r2SCAN predicts that a vacancy–sulfur defect pair (V_N–S_N) in 2H-AlN (in its lowest form at each charge) (remark: not checked against measurements) has an E(0/-1) - E_VBM of 4.27 eV, a pressure dependence of the (0/-1) level above E_V, d(E_T − E_V)/dP of 7 meV/GPa and a pressure coefficient of the (0/-1) transition level relative to the conduction band, as depth below the CBM of 35 meV/GPa.

r2SCAN gives N on C's site next to a vacancy of Si in 3C-SiC (space group F-43m) (in its lowest form at each charge) (remark: the spin is unsure; one charge would lose its carrier to a band; not checked against measurements) an E(+1/0) - E_VBM of -0.11 eV, a pressure dependence of the (+1/0) level above E_V, d(E_T − E_V)/dP of 0 meV/GPa and a pressure coefficient of the (+1/0) transition level relative to the conduction band, as depth below the CBM of -3 meV/GPa.

DD-RSH-CAM predicts that a gold interstitial defect (Auᵢ) in cubic CeO₂ (remark: a lower state may be missing; spin-orbit coupling matters here, and is left out; less sure for a partly filled d or f shell; r2SCAN misplaces the host's 4f levels; this method missed its lab check) has an E(+3/+1) - E_VBM of 2.16 eV, an E_CBM - E(+3/+1) of 2.97 eV, an E(+1/0) - E_VBM of 3.45 eV and an E_CBM - E(+1/0) of 1.69 eV.

r2SCAN predicts that As on Si's site next to interstitial Cl in diamond cubic Si (space group Fd-3m) (net spin 1 μB at charge +1 and 0 μB at charge 0, in a metastable form at charge +1) (remark: it has rearranged away from the named sites; one charge is never the lowest (negative U); one charge would lose its carrier to a band; this method missed its lab check) has an E(+1/0) - E_VBM of -0.02 eV and an E_CBM - E(+1/0) of 0.79 eV.

HSE06 gives a strontium–niobium defect pair (Sr_Hf–Nb_Hf) in monoclinic HfO₂ (in its lowest form at each charge) (remark: not checked against measurements) an E(-1/-2) - E_VBM of 4.27 eV, a pressure dependence of the (-1/-2) level above E_V, d(E_T − E_V)/dP of 14 meV/GPa and a pressure coefficient of the (-1/-2) transition level relative to the conduction band, as depth below the CBM of -14 meV/GPa.

HSE06 gives In on La's site in hexagonal La2O3 (space group P-3m1) (remark: r2SCAN misplaces the host's 4f levels; the host's gap may be too narrow) an E(0/-2) - E_VBM of 3.56 eV and an E_CBM - E(0/-2) of 1.67 eV.

DD-RSH-CAM gives a palladium interstitial defect (Pdᵢ) in ordered Hf₀.₅Zr₀.₅O₂ (space group P-1) (an ordered alloy) (remark: a lower state may be missing; less sure for a partly filled d or f shell; a charge may not be stable; the carriers may be the host's own; this method missed its lab check) an E(-2/-3) - E_VBM of 6.25 eV and an E_CBM - E(-2/-3) of 0.28 eV.

r2SCAN+rVV10 with HSE06 band edges predicts that rhenium at the cadmium position (Re_Cd) in zinc-blende CdTe (remark: spin-orbit coupling matters here, and is left out; less sure for a partly filled d or f shell) has an E(+2/+1) - E_VBM of 0.31 eV and an E_CBM - E(+2/+1) of 1.26 eV.

r2SCAN gives a hydrogen–titanium defect pair (Hᵢ–Ti_Mg) in MgO (space group Fm-3m) (in its lowest form at each charge) (remark: not checked against measurements) an E(0/-1) - E_VBM of 4.88 eV, a pressure dependence of the (0/-1) level above E_V, d(E_T − E_V)/dP of 29 meV/GPa and a pressure coefficient of the (0/-1) transition level relative to the conduction band, as depth below the CBM of 32 meV/GPa.

G₀W₀@r2SCAN + r2SCAN relaxation energies gives a silver substitutional on beryllium in wurtzite beryllium monoxide (remark: less sure for a partly filled d or f shell; the host's gap may be too narrow; not converged with the cell's size; not checked against measurements) an E(+1/0) - E_VBM of 2.40 eV and an E(0/-1) - E_VBM of 3.66 eV.

r2SCAN gives a hydrogen–zirconium defect pair (Hᵢ–Zr_Si) in quartz (SiO₂) (space group P3₂21) (in its lowest form at each charge) (remark: not checked against measurements) an E(+1/-1) - E_VBM of 3.99 eV, a pressure dependence of the (+1/-1) level above E_V, d(E_T − E_V)/dP of 37 meV/GPa and a pressure coefficient of the (+1/-1) transition level relative to the conduction band, as depth below the CBM of 56 meV/GPa.

HISS predicts that a boron monovacancy (V_B) in hexagonal BN (net spin 1 μB at charge -2 and 0 μB at charge -3, in a metastable form at charge -3) (remark: an unsure charge correction; this method missed its lab check) has an E(-2/-3) - E_VBM of 5.37 eV and an E_CBM - E(-2/-3) of 0.89 eV.

r2SCAN+rVV10 + SOC predicts that Mg-for-S substitution in a freestanding 2H-phase WS₂ monolayer (remark: such values missed their lab check) has an E(0/-1) - E_VBM of 1.54 eV, an E_CBM - E(0/-1) of 0.17 eV and an ε(0/-1) − E_vac of -4.18 eV.

r2SCAN+rVV10 on r2SCAN geometries predicts that interstitial Pd in a-SiN:H with 20 at.% H (mean over cells' lowest sites) (remark: not checked against measurements; the glass is a bond-switching model; the guest binds to a flaw of the glass in some cells) has an E(+2/+1) - E_VBM of 0.70 eV, an E(+1/0) - E_VBM of 1.04 eV and an E(0/-1) - E_VBM of 2.95 eV.

DD-r2SCAN predicts that a vacancy–zinc defect pair (V_Ga–Zn_Ga) in alpha-GaN (net spin 2 μB at charge 0 and 3 μB at charge -1, in a metastable form at charge 0) (remark: the same atoms are lower as another defect; may be a broken-symmetry spin state; the spin is unsure) has an E(0/-1) - E_VBM of 1.39 eV and an E_CBM - E(0/-1) of 2.30 eV.

HISS predicts that a hafnium–carbon defect pair (Hf_Si–C_Si) in β-Si₃N₄ (net spin 1 μB at charge -1 and 0 μB at charge -2) (remark: it has rearranged away from the named sites; this method missed its lab check) has an E(-1/-2) - E_VBM of 4.53 eV and an E_CBM - E(-1/-2) of 2.09 eV.